Computed values

Formula  Symmetry  Case  Method  Remark  Result
Ga3AsSb2  Imm2  -  PBE  -  heat of formation -0.21 eV/atom
ordered Ge0.75Si0.25  P-4m2  -  PBE  -  heat of formation 0.02 eV/atom
ordered Ge2.5Si0.5N4  R-3m  -  MACE-MPA-0+D3(BJ) (machine-learned potential)  -  elastic constant C44 155.0 GPa; ν_VRH 0.189; HV (empirical estimate) 25.89 GPa; polycrystalline longitudinal sound velocity 8.512 km/s; vt (polycrystal) 5.272 km/s; Debye temperature derived from elastic moduli 812.2 K
In2GaAlSb4  P3m1  -1.2% biaxial strain in the (11-20) plane  PBE  -  mean atomic volume 32.7 Å3/atom
ordered CdSe0.5Te0.5  R3m  +1% biaxial strain in the (0001) plane  bond-order (force field)  -  mean atomic volume 31.0 Å3/atom
Ca2CuO2Br2  -  2D slab, +0.8% biaxial strain in its plane  PBEsol  -  density of states N(E) averaged over approximately EF ± 0.2 eV 0.126 states/eV per atom; ΔE vs. the undeformed cell 1.516 meV atom⁻¹; average in-plane stress (tensile positive) 1.405 N/m
SiO2  P6222  -  PBE  doubtful: it includes the strain energy of another functional's geometry  relative energy vs. the Pccn polymorph -5.02 meV atom⁻¹
TiMoAl2  Amm2  -  SevenNet-l3i5 (machine-learned potential)  without LO-TO splitting  maximum zone-center phonon frequency (no LO-TO splitting) 358 cm-1
NiAgAl2  R3m  -  r2SCAN  -  density of states N(E) averaged over approximately EF ± 0.2 eV 0.449 states/eV per atom; Fermi velocity averaged over the Fermi surface 5.620 10⁵ m/s
Nb4CrCN4  R3m  -  PET-OMat-S (machine-learned potential)  -  heat of formation -0.76 eV/atom
ordered In0.5Ga0.5S0.25Se0.75  -  2D slab  r2SCAN  doubtful  IP 6.41 eV
InGa2As3  P3m1  -  PBEsol+D3(BJ)  -  heat of formation -0.20 eV/atom